Simulation summary

Crystal  Symmetry  System  Functional  out-of-plane strain ε⊥ for the (0001) orientation [%]
InAlNSb  R3m  +1% biaxial strain in the (0001) plane  LDA  -0.708
Zn3S2Se  P3m1  (0001) plane strained biaxially by -1%  PBEsol  0.649
GaInAsSb  P3m1  +1.5% biaxial strain in the (0001) plane  PBE  -0.722
In3P2As  P3m1  -1% biaxial strain in the (0001) plane  r2SCAN  0.580
indium aluminum gallium phosphide (In3AlGa2P6)  P31m  (0001) plane strained biaxially by +2%  PBEsol  -0.952
vanadium tin selenide (VSnSe4)  P-3m1  (0001) plane strained biaxially by -3.6%  PBE+D3(BJ)  4.036
YGe2InTe5  P3m1  (0001) plane strained biaxially by -2%  rev-vdW-DF2  1.576
HfSiC2  P63mc  (0001) plane strained biaxially by +0.8%  PBE  -0.415
Ge2SbGaTe5  P3m1  (0001) plane strained biaxially by +1.5%  rev-vdW-DF2  -1.769
Be-Mn compound Be2Mn  P63/mmc  (0001) plane strained biaxially by +0.8%  PBEsol  -0.333
TaNbAl10  P312  +0.75% biaxial strain in the (0001) plane  PBE  -0.634
bismuth ruthenium iron oxide (Bi2RuFeO6)  R3  (0001) plane strained biaxially by +2%  PBEsol  -3.324
tungsten molybdenum nitride (WMoN2)  P3m1  (0001) plane strained biaxially by +1%  PBE  -0.620
indium gallium arsenide (InGaAs2)  P3m1  (0001) plane strained biaxially by -0.8%  r2SCAN  0.352
FeB2N3  R32  -2.4% biaxial strain in the (0001) plane  rev-vdW-DF2  2.004
YInAl2O6  R32  -1% biaxial strain in the (0001) plane  PBE  0.541
WMo3S6Se2  P3m1  +1.5% biaxial strain in the (0001) plane  PBE+D3(BJ)  -0.507
Al6ScInN8  R-3m  +1% biaxial strain in the (0001) plane  PBE  -0.253
indium gallium aluminum oxide (InGaAl2O6)  R3  (0001) plane strained biaxially by -1.2%  PBE  0.783
calcium manganese arsenide (CaMn2As2)  P-3m1  (0001) plane strained biaxially by -1%  PBE  0.585
aluminum indium nitride (Al5InN6)  P31m  (0001) plane strained biaxially by -1.5%  PBE  0.811
Y2LuScO6  P3m1  +0.75% biaxial strain in the (0001) plane  PBE  -0.824
magnesium zinc oxide (MgZn7O8)  P3m1  (0001) plane strained biaxially by -3%  PBEsol  2.963
RbAuC2N2  R-3  +1.6% biaxial strain in the (0001) plane  PBE  -1.143